Relaxed structures from a DFT study of an As vacancy near the interface of Al2O3 on As-terminated GaAs(001)

They can include metastable forms and reference structures, such as a clean host or a free molecule. Learned potentials proposed many of the starting structures, and made any amorphous part.

A periodic cell (Al112As111Ga96H8O156, charge +1), relaxed in HSE06:
483
Lattice="11.3358 11.3358 0 -11.3358 11.3358 0 -0.0883 -0.3394 31.3893" pbc="T T T"
As -1.706 3.481 0.034
As -1.708 14.818 0.028
As 1.125 6.536 0.254
As -3.794 7.344 0.301
As -7.723 14.873 0.263
As 3.62 14.874 0.261
As 1.105 17.855 0.251
As -3.798 18.679 0.306
As -10.469 11.763 0.377
As 0.864 11.758 0.374
H 0.052 5.484 0.496
As -1.008 10.04 0.55
H 0.037 16.803 0.511
As -1.009 21.383 0.552
As -6.474 10.17 0.735
As 4.859 10.169 0.728
As -4.771 11.942 0.908
As 6.562 11.941 0.903
Ga -2.752 5.307 1.377
Ga -2.761 16.642 1.379
Ga -0.173 2.553 1.627
Ga -0.17 13.886 1.62
Ga 2.707 5.3 1.686
Ga -5.961 14.035 1.734
Ga 5.378 14.033 1.734
Ga 2.709 16.631 1.683
Ga 0.046 8.084 1.789
Ga 0.038 19.422 1.786
Ga -5.439 8.194 1.87
Ga 5.893 8.197 1.871
Ga -8.581 11.04 1.871
Ga 2.756 11.039 1.865
Ga -2.76 10.96 2.065
Ga 8.572 10.964 2.066
As 4.233 6.764 3.042
As -4.268 15.332 2.984
As 7.069 15.334 2.977
As 4.233 18.096 3.041
As 1.322 3.881 3.148
As -1.493 6.704 3.099
As 1.323 15.215 3.148
As -1.496 18.038 3.104
As 1.442 9.506 3.231
As 1.439 20.838 3.233
As -7.213 12.525 3.268
As -1.401 12.52 3.284
As 4.122 12.524 3.262
As 9.929 12.523 3.287
As -4.191 9.558 3.441
As 7.14 9.562 3.441
Ga -0.07 5.325 4.549
Ga -5.688 16.687 4.487
Ga 5.65 16.678 4.487
Ga 2.865 8.098 4.609
Ga 0.004 10.99 4.615
Ga -5.733 11.061 4.643
Ga 5.597 11.065 4.645
Ga -2.934 13.932 4.563
Ga 8.394 13.938 4.561
Ga -0.068 16.657 4.553
Ga 2.864 19.429 4.61
Ga -0.003 22.328 4.616
Ga -2.778 8.064 4.7
Ga -8.628 13.899 4.673
Ga 2.712 13.894 4.674
Ga -2.786 19.404 4.704
As -1.5 3.962 6.011
As -4.3 6.702 6.026
As 1.385 6.715 5.991
As -7.122 9.585 6.024
As -1.395 9.567 6.045
As 4.205 9.592 6.027
As -4.291 12.477 6.017
As 7.037 12.485 6.017
As -7.117 15.313 5.986
As -1.489 15.285 6.019
As 4.229 15.296 5.989
As -4.312 18.046 6.034
As 1.387 18.047 5.998
As -1.407 20.912 6.048
As -9.972 12.416 6.067
As 1.371 12.407 6.07
Ga -0.089 2.519 7.417
Ga 2.798 5.349 7.443
Ga -5.686 8.172 7.419
Ga 0.015 8.151 7.446
Ga 5.633 8.186 7.43
Ga -2.857 11.012 7.408
Ga 8.465 11.027 7.412
Ga -0.074 13.836 7.431
Ga -5.723 13.886 7.418
Ga 5.617 13.876 7.446
Ga 2.807 16.666 7.436
Ga 0.008 19.496 7.44
Ga -2.887 5.335 7.481
Ga -8.535 10.998 7.458
Ga 2.799 10.997 7.48
Ga -2.888 16.669 7.466
As 1.349 3.925 8.833
As -4.265 9.587 8.835
As 7.044 9.615 8.84
As -7.111 12.446 8.843
As 1.377 15.236 8.842
As -1.453 18.107 8.847
As 4.228 18.097 8.835
As -1.439 6.767 8.863
As 4.198 6.793 8.858
As 1.389 9.565 8.892
As -1.46 12.414 8.864
As 4.222 12.435 8.874
As 9.857 12.449 8.856
As -4.31 15.26 8.875
As 7.034 15.262 8.895
As 1.388 20.918 8.876
Ga -5.67 11.028 10.237
Ga -8.572 13.843 10.238
Ga -0.041 16.667 10.24
Ga -0.045 5.337 10.288
Ga -2.858 8.176 10.284
Ga 2.796 8.171 10.333
Ga -0.052 10.974 10.286
Ga 5.648 11.026 10.301
Ga -2.884 13.834 10.265
Ga 2.786 13.835 10.293
Ga 8.458 13.854 10.308
Ga -5.712 16.721 10.254
Ga 5.625 16.703 10.289
Ga -2.874 19.536 10.253
Ga 2.817 19.489 10.256
Ga -0.054 22.357 10.25
As -7.087 9.591 11.626
As -7.171 15.315 11.625
As -1.494 3.976 11.732
As -4.258 6.746 11.714
As 1.374 6.726 11.741
As -1.477 9.584 11.74
As 4.219 9.606 11.729
As -9.968 12.429 11.675
As -4.245 12.399 11.705
As 1.371 12.383 11.69
As 7.059 12.446 11.735
As -1.499 15.295 11.663
As 4.2 15.293 11.698
As -4.297 18.128 11.69
As 1.402 18.053 11.657
As -1.488 20.968 11.671
Ga -5.708 13.914 12.936
Ga -8.518 10.973 13.026
Ga -0.116 13.81 13.003
Ga -0.043 19.498 12.968
Ga -0.069 2.522 13.073
Ga -0.099 8.106 13.14
Ga -5.655 8.226 13.055
Ga 5.667 8.218 13.141
Ga 5.658 13.926 13.109
Ga -2.861 16.753 13.121
Ga 2.815 5.328 13.169
Ga -2.856 10.999 13.223
Ga 2.81 11.018 13.165
Ga 8.479 11.038 13.172
Ga 2.772 16.663 13.158
Ga -2.914 5.347 13.255
As -7.024 12.445 14.347
As 1.377 20.86 14.402
As 1.39 9.479 14.489
As 9.935 12.462 14.545
As 4.219 12.559 14.497
As 1.3 15.129 14.457
As -4.347 15.264 14.456
As -1.426 18.212 14.492
As 4.285 18.153 14.474
As 1.363 3.904 14.563
As 4.261 6.768 14.615
As -4.301 9.539 14.61
As 7.027 9.626 14.585
As -1.397 12.463 14.571
As -1.456 6.729 14.675
As 7.009 15.238 14.694
Ga -8.76 13.455 15.643
Ga -0.146 16.584 15.768
Ga 2.822 19.533 15.848
Ga 0.099 10.951 15.944
Ga -5.671 11.12 15.89
Ga 5.623 11.163 15.918
Ga 0.074 22.297 15.863
Ga -2.988 13.782 15.955
Ga 2.758 13.853 16.013
As -5.906 16.403 15.994
Ga 5.465 16.671 16.034
Ga -2.788 19.629 16.026
Ga -0.102 5.194 16.095
Ga 2.658 8.072 16.086
Ga -2.801 8.232 16.134
Ga 8.508 13.785 16.107
As 1.881 17.47 16.971
Ga -4.15 17.841 17.017
As -7.633 10.193 17.129
As -1.828 10.204 17.163
As 3.671 10.189 17.152
As 9.567 10.18 17.158
As -1.789 15.485 17.213
As -9.45 11.902 17.367
As 1.868 11.928 17.418
As 3.619 15.752 17.432
As -1.235 3.587 17.522
As -4.293 6.689 17.514
As -4.362 12.424 17.517
As 1.421 6.477 17.554
As 7.026 12.356 17.561
H -5.485 13.48 17.652
H 0.373 7.531 17.847
H 5.937 13.439 17.77
H 1.397 17.77 18.367
Al -2.65 5.207 18.599
Al -2.876 16.717 18.914
Al -1.3 9.857 19.428
Al -1.299 21.16 19.43
Al -7.095 10.245 19.495
Al 4.266 10.241 19.492
O -1.605 6.124 19.685
Al -4.942 7.383 19.736
Al 6.47 7.264 19.758
O -1.599 17.455 19.814
O 5.128 8.682 19.946
O -0.443 8.356 19.98
O -6.289 8.712 20.005
O -0.438 19.659 19.992
O -2.931 10.147 20.139
O 8.412 10.117 20.136
O -6.007 11.601 20.097
O 5.323 11.609 20.104
O -3.158 4.349 20.166
O 2.288 7.562 20.241
O -8.768 10.305 20.16
O 2.601 10.331 20.188
Al 7.28 11.456 20.295
O -8.605 13.281 20.262
O 2.735 13.331 20.276
O -3.179 15.7 20.348
O 2.229 18.806 20.253
Al 1.211 9.091 20.4
O 0.078 10.666 20.406
Al -4.066 11.454 20.364
Al 1.493 11.911 20.409
O -5.87 14.557 20.429
O 5.481 14.573 20.429
Al 1.189 20.397 20.413
O 0.075 21.977 20.421
Al 1.556 5.913 20.54
O -6.206 6.246 20.468
O 5.12 6.215 20.455
Al -9.853 11.887 20.482
O 0.271 1.938 20.61
O 0.35 4.607 20.588
O -3.087 12.943 20.581
O 8.264 12.935 20.561
Al -6.895 13.094 20.595
Al 4.451 13.114 20.586
O 0.255 13.308 20.593
O 0.364 15.962 20.649
O 2.847 4.643 20.681
Al -7.396 7.534 20.718
Al 3.985 7.561 20.7
O -3.594 7.755 20.798
Al 7.253 14.401 20.819
O 2.85 16.011 20.841
Al 1.561 17.233 20.839
Al 1.53 3.265 20.917
Al -1.44 4.761 20.908
Al -1.739 7.425 20.917
O 7.769 7.732 20.853
Al -4.12 14.378 20.88
Al 1.545 14.594 20.974
Al -1.417 16.098 21.037
Al -1.712 18.776 21.025
Al 4.561 4.67 21.144
Al 4.604 16.02 21.154
Al -1.346 1.663 21.287
Al -1.338 12.991 21.311
Al -3.458 9.224 21.887
Al 7.877 9.248 21.887
O -1.637 3.27 22.058
O 7.225 10.929 22.128
O -1.618 14.585 22.118
O -1.597 6.057 22.158
O -1.729 8.899 22.161
O 1.071 9.057 22.172
O -4.125 10.911 22.154
O -1.72 20.255 22.19
O 1.072 20.385 22.185
O -9.551 11.932 22.313
O 1.773 11.975 22.285
O -1.549 17.4 22.267
O 1.38 6.338 22.367
O 3.812 7.726 22.433
Al -0.395 10.113 22.392
O -6.929 13.004 22.359
O 4.406 13.032 22.355
Al -0.386 21.47 22.407
O -7.567 7.708 22.451
O -1.186 11.728 22.504
O 10.162 11.746 22.5
O 1.333 17.699 22.547
O -4.331 14.211 22.639
O 7.019 14.237 22.595
O 1.504 3.43 22.847
O -7.189 10.224 22.948
O 1.474 14.78 22.913
O -6.519 15.833 22.85
O 4.864 15.858 22.866
Al 2.092 7.873 22.958
O 4.152 10.251 22.959
Al 3.403 11.727 23.021
Al 2.082 19.246 23.038
Al -7.922 11.705 23.052
O -4.653 8.515 23.177
O 6.692 8.546 23.192
Al -6.392 8.796 23.283
Al 4.949 8.823 23.285
Al -2.756 3.064 23.412
Al -5.893 13.908 23.474
Al 5.461 13.935 23.452
Al -2.763 14.381 23.455
Al 1.362 1.806 23.574
Al 1.322 5.074 23.598
Al 1.347 13.131 23.588
Al 1.313 16.391 23.744
Al -3.812 11.549 23.787
Al 7.534 11.569 23.759
Al -1.796 5.935 23.876
Al -1.795 17.262 23.984
O -0.125 10.322 24.192
O 8.658 12.891 24.232
O -0.106 21.686 24.2
O -2.688 12.866 24.258
O -2.829 4.511 24.363
O -5.321 12.258 24.381
O 6.033 12.277 24.369
O -2.856 15.834 24.387
O 2.746 5.611 24.539
O -2.578 7.384 24.455
Al 10.066 11.756 24.544
O -8.581 12.473 24.508
O 2.745 12.464 24.499
O -2.587 18.731 24.487
O -0.014 1.812 24.613
Al 4.586 5.046 24.579
O -0.216 5.372 24.587
O 2.066 8.443 24.631
O -2.667 10.402 24.576
O 8.677 10.425 24.57
Al -1.275 11.729 24.557
O -0.029 13.125 24.628
Al 4.617 16.384 24.6
O 2.775 16.932 24.606
O -0.226 16.691 24.703
O 2.067 19.825 24.686
Al -4.586 7.659 24.827
Al 6.737 7.672 24.836
O 4.933 8.249 24.949
O -5.035 5.93 25.024
O -6.4 8.236 24.951
O 4.965 14.65 24.953
O -6.373 14.654 24.957
O -5.061 17.271 25.016
Al -2.205 8.872 25.342
Al 0.795 9.477 25.368
Al -2.221 20.234 25.355
Al 0.787 20.863 25.413
Al -3.816 4.894 25.835
Al -7.844 9.001 25.817
Al 3.476 9.01 25.792
Al -3.858 16.23 25.844
O -7.083 10.595 25.949
O 4.26 10.598 25.948
Al -5.726 11.699 26.017
Al 5.62 11.703 25.998
Al -8.473 11.881 26.196
Al 2.866 11.866 26.179
Al 2.708 6.048 26.327
O -3.749 8.509 26.265
O 7.572 8.53 26.277
O -0.593 8.732 26.279
O -0.602 20.096 26.296
Al -0.001 1.991 26.395
O 4.111 5.034 26.45
Al -0.496 5.11 26.413
O -9.411 10.346 26.408
O 1.936 10.308 26.353
Al -0.01 13.306 26.409
Al 2.757 17.359 26.395
O -1.026 11.841 26.515
O 10.321 11.861 26.504
Al -0.499 16.449 26.542
O 4.176 16.372 26.488
O -2.311 5.618 26.598
O -2.354 16.942 26.602
Al -6.616 14.731 26.73
Al 4.752 14.717 26.727
O 1.72 1.868 26.824
O -6.876 12.851 26.84
O 4.468 12.851 26.834
O 1.716 13.18 26.827
O -0.696 3.479 26.946
O 1.121 5.633 26.936
O 3.158 7.681 26.944
O -4.343 11.393 26.932
O 6.996 11.398 26.926
O -0.71 14.786 26.99
O -4.8 15.184 26.972
O 6.576 15.17 26.955
O 1.168 16.932 26.977
O 3.18 19.014 26.971
Al -3.609 8.396 27.99
Al 7.721 8.405 28
Al -0.209 8.685 28.097
Al -0.211 20.026 28.114
Al -0.997 11.641 28.283
Al 10.341 11.66 28.274
Al -2.477 5.646 28.378
O -7.553 14.496 28.416
O 3.777 14.488 28.416
Al -2.507 16.984 28.379
O -3.89 6.729 28.485
O -3.906 18.076 28.493
Al 1.727 2.358 28.566
O -1.917 8.61 28.61
Al -4.386 11.469 28.645
Al 6.95 11.47 28.638
Al 1.739 13.688 28.568
O -0.776 16.849 28.611
O -1.919 19.942 28.623
O -0.123 1.785 28.716
O -0.777 5.507 28.712
O 1.047 7.621 28.67
Al 2.963 7.709 28.739
O 0.211 10.337 28.656
Al -6.879 12.738 28.744
Al 4.459 12.732 28.735
O -0.114 13.093 28.73
Al -4.534 14.915 28.741
Al 6.828 14.907 28.726
O 1.049 18.957 28.68
O 0.203 21.683 28.668
Al 2.969 19.047 28.762
O -2.84 4.016 28.864
Al 1.051 5.744 28.877
O -2.866 15.365 28.884
Al 1.065 17.073 28.901
O -6.186 11.098 28.992
O 5.151 11.097 28.989
O -5.093 13.267 28.989
O 6.246 13.267 28.98
Al -0.772 3.559 29.07
O 1.087 3.901 29.129
O 2.912 5.905 29.061
O -2.527 11.346 29.115
O 8.813 11.356 29.105
O -8.662 12.233 29.07
O 2.679 12.226 29.072
Al -0.772 14.857 29.055
O 1.075 15.226 29.14
O 2.926 17.237 29.075
O -4.219 9.531 29.214
O 7.122 9.544 29.222
O -6.485 7.794 29.287
O 4.845 7.799 29.275
O -8.386 9.431 29.378
O 2.944 9.429 29.364
O -5.676 16.207 29.405
O 5.679 16.196 29.393
Al 3.899 4.5 29.624
Al 1.759 10.749 29.556
Al -9.574 10.752 29.557
Al 3.922 15.827 29.623
Al -5.217 6.574 29.73
Al 6.105 6.581 29.737
Al -6.57 9.548 29.735
Al 4.754 9.55 29.727
Al -2.535 9.723 29.955
Al 8.808 9.74 29.953
H -4.482 11.773 30.843
H 6.853 11.778 30.839

A periodic cell (Al112As111Ga96H8O156, net moment 1 μB), relaxed in HSE06:
483
Lattice="11.3358 11.3358 0 -11.3358 11.3358 0 -0.0883 -0.3394 31.3893" pbc="T T T"
As -1.703 14.819 0.036
As -1.748 3.444 0.176
As 1.151 6.545 0.286
As -3.799 7.332 0.318
As -7.712 14.875 0.265
As 3.625 14.877 0.269
As 1.116 17.859 0.259
As -3.797 18.673 0.314
As 0.861 11.746 0.384
As -10.463 11.755 0.388
H 0.078 5.492 0.524
H 0.046 16.805 0.508
As -1.016 10.027 0.552
As -1.008 21.378 0.551
As -6.47 10.159 0.73
As 4.86 10.159 0.737
As -4.769 11.932 0.914
As 6.564 11.934 0.914
Ga -2.769 5.322 1.45
Ga -2.761 16.635 1.389
Ga -0.169 13.878 1.628
Ga -0.146 2.522 1.699
Ga 2.726 5.29 1.706
Ga -5.955 14.03 1.741
Ga 5.379 14.027 1.747
Ga 2.711 16.626 1.698
Ga 0.052 8.08 1.814
Ga 0.041 19.414 1.798
Ga -5.442 8.187 1.883
Ga 5.899 8.185 1.882
Ga -8.572 11.027 1.88
Ga 2.759 11.029 1.876
Ga -2.758 10.95 2.075
Ga 8.577 10.951 2.075
As -4.259 15.318 2.999
As 7.064 15.318 3.018
As -1.48 6.702 3.137
As 4.247 6.75 3.063
As -1.49 18.026 3.116
As 4.238 18.084 3.062
As 1.348 3.87 3.178
As 1.328 15.202 3.161
As 1.447 20.826 3.247
As 1.449 9.499 3.252
As -7.201 12.512 3.277
As -1.396 12.508 3.295
As 4.128 12.512 3.277
As 9.936 12.488 3.326
As -4.187 9.547 3.454
As 7.148 9.548 3.453
Ga -5.674 16.67 4.508
Ga 5.648 16.667 4.52
Ga -0.056 5.306 4.578
Ga 2.875 8.084 4.627
Ga 0.009 10.981 4.634
Ga -2.925 13.918 4.58
Ga 8.406 13.917 4.592
Ga -0.061 16.644 4.57
Ga 2.87 19.416 4.631
Ga 0.011 22.3 4.649
Ga -2.777 8.059 4.729
Ga -5.725 11.049 4.661
Ga 5.607 11.049 4.661
Ga -8.608 13.878 4.7
Ga 2.718 13.881 4.69
Ga -2.778 19.388 4.72
As -1.477 3.934 6.039
As 1.405 6.694 6.013
As -7.111 9.57 6.044
As 4.222 9.57 6.045
As -4.279 12.461 6.037
As 7.051 12.459 6.041
As -7.098 15.293 6.008
As -1.478 15.267 6.037
As 4.235 15.278 6.014
As 1.396 18.029 6.018
As -4.292 6.688 6.053
As -1.384 9.555 6.067
As -9.954 12.394 6.091
As 1.382 12.392 6.088
As -4.297 18.026 6.053
As -1.395 20.884 6.074
Ga -2.845 10.997 7.434
Ga 8.481 10.999 7.442
Ga -5.704 13.868 7.446
Ga -0.063 2.49 7.456
Ga -2.87 5.313 7.497
Ga 2.82 5.326 7.47
Ga 0.029 8.131 7.462
Ga -5.677 8.159 7.45
Ga 5.65 8.162 7.456
Ga -8.52 10.979 7.489
Ga 2.814 10.975 7.495
Ga -0.062 13.818 7.454
Ga 5.63 13.854 7.465
Ga -2.873 16.649 7.491
Ga 2.814 16.647 7.463
Ga 0.018 19.469 7.47
As 1.382 3.896 8.868
As -1.42 6.74 8.875
As 4.224 6.763 8.886
As 1.41 9.537 8.905
As -4.251 9.573 8.863
As 7.066 9.581 8.869
As -7.092 12.427 8.87
As -1.445 12.395 8.887
As 4.242 12.406 8.888
As 9.882 12.411 8.889
As -4.29 15.239 8.902
As 1.389 15.213 8.867
As 7.057 15.235 8.907
As -1.439 18.079 8.876
As 4.239 18.076 8.861
As 1.403 20.893 8.9
Ga -0.023 5.313 10.307
Ga -2.838 8.148 10.297
Ga -0.031 10.945 10.3
Ga -5.651 11.021 10.275
Ga 5.666 10.996 10.321
Ga -8.531 13.823 10.29
Ga -2.861 13.817 10.299
Ga 2.807 13.804 10.308
Ga 8.477 13.823 10.329
Ga -0.03 16.638 10.273
Ga -5.685 16.696 10.298
Ga 5.649 16.676 10.301
Ga -2.858 19.5 10.297
Ga 2.825 19.465 10.289
Ga -0.037 22.313 10.299
Ga 2.816 8.144 10.352
As -7.069 9.57 11.646
As -1.471 3.948 11.744
As -4.237 6.72 11.726
As -1.453 9.548 11.747
As 4.243 9.571 11.745
As 1.398 12.347 11.699
As -9.944 12.401 11.705
As -4.227 12.394 11.744
As -7.118 15.285 11.69
As -1.481 15.271 11.702
As 4.233 15.258 11.7
As 1.411 18.026 11.685
As -4.27 18.089 11.744
As -1.461 20.909 11.725
As 1.398 6.695 11.758
As 7.086 12.407 11.751
Ga -0.081 13.776 13.017
Ga -5.627 13.927 13.047
Ga -0.051 2.497 13.096
Ga -5.635 8.2 13.07
Ga -8.494 10.945 13.059
Ga 5.681 13.886 13.119
Ga -0.046 19.416 13.056
Ga 2.843 5.311 13.204
Ga -0.073 8.077 13.156
Ga 5.682 8.191 13.179
Ga -2.83 10.969 13.222
Ga 2.834 10.98 13.181
Ga 8.492 10.991 13.203
Ga 2.806 16.628 13.153
Ga -2.835 16.715 13.2
Ga -2.891 5.318 13.266
As -6.994 12.425 14.377
As 1.362 15.094 14.44
As 1.399 20.819 14.424
As 1.417 9.441 14.51
As 4.254 12.511 14.508
As 4.306 18.122 14.474
As 1.383 3.878 14.585
As -4.28 9.519 14.614
As 7.067 9.567 14.621
As -1.377 12.419 14.557
As 9.955 12.429 14.557
As -4.273 15.265 14.612
As -1.398 18.113 14.614
As -1.434 6.699 14.687
As 4.277 6.742 14.654
As 7.034 15.204 14.697
Ga -8.735 13.432 15.666
Ga 0.12 10.938 15.93
Ga -5.642 11.094 15.916
Ga 5.647 11.103 15.93
Ga -0.117 16.413 15.85
Ga 2.837 19.481 15.867
Ga 0.082 22.251 15.877
Ga 2.791 13.818 16.007
Ga 5.487 16.637 16.026
Ga -0.09 5.158 16.116
Ga 2.689 8.052 16.125
Ga -2.784 8.21 16.135
Ga 8.523 13.745 16.116
Ga -2.826 13.762 16.076
As -5.872 16.453 16.094
Ga -2.826 19.505 16.128
As 1.921 17.403 16.975
As 9.555 10.141 17.132
As -7.619 10.158 17.127
As -1.804 10.181 17.15
As 3.681 10.17 17.177
Ga -4.36 18.023 17.32
As -9.437 11.864 17.368
As 1.873 11.918 17.411
As 3.67 15.702 17.434
As -1.24 3.564 17.539
As -4.296 6.681 17.502
As -4.314 12.374 17.546
As -1.288 15.022 17.457
As 1.401 6.467 17.587
As 7.032 12.329 17.566
H -5.422 13.443 17.698
H 0.347 7.523 17.837
H 5.942 13.413 17.762
H 1.463 17.706 18.38
Al -2.661 5.2 18.586
Al -2.708 16.576 18.67
Al -1.302 9.861 19.42
Al -1.308 21.166 19.403
Al -7.101 10.245 19.488
Al 4.245 10.261 19.525
O -1.612 6.125 19.66
Al 6.405 7.333 19.706
Al -4.951 7.381 19.721
O -1.606 17.442 19.725
O -0.447 8.359 19.974
O -6.29 8.712 19.997
O -0.45 19.658 19.961
O 5.089 8.75 20.058
O -2.932 10.142 20.127
O 8.409 10.131 20.12
O -8.773 10.295 20.146
O -6.03 11.606 20.082
O 5.308 11.637 20.101
O -3.167 4.352 20.159
O 2.284 7.592 20.235
O 2.576 10.36 20.2
O -8.614 13.287 20.234
O -3.144 15.661 20.206
O 2.223 18.808 20.239
Al -4.072 11.458 20.308
Al 7.269 11.462 20.275
O 2.723 13.34 20.28
Al 1.202 9.104 20.404
O 0.06 10.672 20.412
Al 1.481 11.92 20.421
O -5.879 14.573 20.401
O 5.475 14.586 20.437
Al 1.176 20.393 20.385
O 0.071 21.972 20.4
Al 1.547 5.925 20.463
O -6.213 6.248 20.459
O 5.098 6.245 20.474
Al -9.851 11.879 20.464
O 0.268 1.93 20.615
O 0.341 4.608 20.565
O 2.836 4.648 20.642
O -3.095 12.937 20.575
O 8.251 12.941 20.564
Al -6.901 13.109 20.567
Al 4.439 13.133 20.587
O 0.25 13.307 20.611
O 0.357 15.967 20.636
Al -7.404 7.536 20.703
Al 3.966 7.58 20.736
O 7.738 7.734 20.804
O -3.603 7.756 20.779
Al -4.113 14.398 20.822
Al 7.246 14.408 20.822
O 2.843 16.019 20.837
Al 1.547 17.237 20.821
Al 1.526 3.271 20.884
Al -1.445 4.76 20.886
Al -1.751 7.429 20.892
Al -1.758 18.754 20.939
Al 1.53 14.602 20.964
Al -1.445 16.092 20.957
Al 4.549 4.687 21.115
Al 4.594 16.029 21.156
Al -1.356 1.657 21.281
Al -1.355 12.997 21.298
Al 7.856 9.234 21.85
Al -3.469 9.232 21.863
O -1.64 3.271 22.05
O -1.62 6.062 22.126
O -4.143 10.91 22.123
O 7.203 10.919 22.108
O -1.638 14.597 22.088
O -1.745 20.226 22.149
O -1.744 8.898 22.152
O 1.052 9.065 22.176
O -1.589 17.389 22.199
O 1.062 20.378 22.158
O 1.374 6.345 22.319
O -9.52 11.919 22.286
O 1.765 11.978 22.294
O -6.929 13.021 22.333
O -7.572 7.708 22.436
Al -0.417 10.116 22.384
O 4.397 13.047 22.358
Al -0.416 21.43 22.368
O 3.785 7.726 22.467
O -1.202 11.735 22.501
O 10.14 11.711 22.47
O 1.327 17.701 22.533
O -4.343 14.255 22.593
O 7.015 14.258 22.599
O 1.512 3.432 22.816
O -6.551 15.829 22.833
O -7.18 10.22 22.946
O 1.467 14.786 22.907
O 4.857 15.871 22.87
Al 2.064 7.872 22.958
O 4.138 10.263 22.983
Al -7.892 11.71 23.038
Al 3.395 11.74 23.026
Al 2.074 19.248 23.014
O -4.654 8.508 23.168
O 6.679 8.54 23.181
Al -6.393 8.786 23.27
Al 4.938 8.829 23.283
Al -2.754 3.073 23.41
Al -5.907 13.958 23.433
Al -2.783 14.399 23.42
Al 1.389 1.8 23.519
Al 1.324 5.082 23.539
Al 5.458 13.946 23.452
Al 1.336 13.141 23.583
Al 7.515 11.564 23.734
Al 1.309 16.396 23.727
Al -1.807 5.958 23.838
Al -3.835 11.56 23.75
Al -1.802 17.267 23.92
O -0.158 10.321 24.19
O -2.712 12.882 24.226
O 8.654 12.883 24.199
O -0.148 21.625 24.169
O -2.815 4.525 24.365
O -5.339 12.272 24.353
O 6.025 12.279 24.364
O -2.86 15.846 24.368
O -0.002 1.738 24.52
O -0.211 5.415 24.514
O 2.719 5.619 24.524
O -2.582 7.391 24.457
Al -1.301 11.742 24.532
Al 10.052 11.724 24.477
O -8.57 12.484 24.489
O 2.736 12.483 24.502
O -2.583 18.728 24.467
Al 4.569 5.059 24.566
O 2.04 8.443 24.634
O -2.696 10.416 24.565
O 8.654 10.42 24.552
O -0.044 13.129 24.619
Al 4.619 16.391 24.604
O 2.767 16.927 24.603
O -0.24 16.7 24.671
O 2.064 19.815 24.666
Al -4.588 7.662 24.823
Al 6.731 7.68 24.823
O -6.405 8.228 24.94
O -6.359 14.672 24.944
O -5.023 5.931 25.037
O 4.928 8.263 24.954
O 4.981 14.66 24.96
O -5.072 17.28 25.004
Al -2.218 8.892 25.334
Al -2.215 20.232 25.329
Al 0.774 9.487 25.363
Al 0.778 20.848 25.387
Al -3.792 4.905 25.847
Al -7.852 9.002 25.799
Al 3.46 9.013 25.785
Al -3.86 16.242 25.825
O -7.087 10.595 25.936
O 4.24 10.605 25.957
Al -5.736 11.713 25.99
Al 5.607 11.704 25.991
Al -8.48 11.878 26.174
Al 2.851 11.873 26.176
Al -0.006 1.976 26.276
Al -0.49 5.077 26.296
Al 2.671 6.05 26.315
O -3.754 8.508 26.268
O 7.582 8.526 26.265
O -0.611 8.748 26.283
O 1.915 10.319 26.347
O -0.603 20.093 26.291
O 4.081 5.04 26.429
O -9.417 10.338 26.374
Al -0.026 13.313 26.396
Al 2.746 17.362 26.386
O -1.049 11.856 26.511
O 10.327 11.858 26.48
O 4.169 16.377 26.49
Al -0.515 16.457 26.506
O -2.273 5.616 26.626
O -2.359 16.945 26.601
O -0.687 3.458 26.721
Al -6.617 14.745 26.718
Al 4.759 14.726 26.732
O 1.68 1.833 26.822
O -6.895 12.857 26.819
O 4.463 12.858 26.833
O 1.698 13.183 26.826
O 1.073 5.637 26.938
O 3.129 7.682 26.939
O -4.361 11.409 26.919
O 6.977 11.391 26.925
O -0.712 14.798 26.98
O -4.804 15.208 26.965
O 6.59 15.183 26.968
O 1.146 16.949 26.964
O 3.172 19.019 26.962
Al -3.608 8.374 27.993
Al 7.732 8.415 27.989
Al -0.223 8.693 28.095
Al -0.207 20.054 28.103
Al -1.015 11.652 28.277
Al 10.324 11.703 28.253
Al -2.451 5.603 28.403
O -7.51 14.516 28.399
O 3.775 14.491 28.418
Al -2.512 16.986 28.376
O -3.869 6.703 28.498
O -3.902 18.091 28.499
Al 1.623 2.33 28.557
O -1.926 8.615 28.619
Al -4.402 11.489 28.63
Al 6.937 11.464 28.636
Al 1.719 13.689 28.565
O -0.786 16.851 28.632
O -1.912 19.961 28.617
O 1.018 7.612 28.673
Al 2.939 7.704 28.735
O 0.194 10.347 28.656
Al 4.448 12.733 28.732
Al -6.896 12.758 28.726
O -0.133 13.103 28.736
Al -4.545 14.927 28.732
Al 6.828 14.899 28.738
O 1.045 18.974 28.678
O 0.201 21.72 28.658
O -0.199 1.842 28.771
Al 2.969 19.053 28.754
O -2.837 3.983 28.918
O -0.791 5.45 28.887
Al 1.027 5.729 28.871
O -2.873 15.368 28.885
Al 1.052 17.083 28.887
O 2.89 5.9 29.049
O -6.199 11.115 28.993
O 5.136 11.094 28.997
O -5.094 13.274 28.978
O 6.235 13.262 28.983
O -2.546 11.348 29.109
O 8.805 11.373 29.095
O 2.664 12.23 29.071
O -8.69 12.257 29.068
Al -0.781 14.874 29.054
O 1.071 15.233 29.134
O 2.916 17.242 29.065
O 1.089 3.889 29.18
O -4.238 9.52 29.207
O 7.13 9.551 29.216
O -6.48 7.789 29.282
O 4.828 7.801 29.279
Al -0.782 3.576 29.353
O -8.378 9.439 29.369
O 2.92 9.426 29.365
O -5.678 16.224 29.408
O 5.674 16.192 29.398
Al 3.896 4.503 29.612
Al -9.571 10.757 29.555
Al 1.742 10.754 29.556
Al 3.913 15.831 29.62
Al -5.211 6.564 29.731
Al 6.105 6.595 29.739
Al -6.551 9.549 29.721
Al 4.725 9.55 29.732
Al 8.817 9.759 29.939
Al -2.553 9.729 29.952
H -4.478 11.761 30.848
H 6.854 11.766 30.849
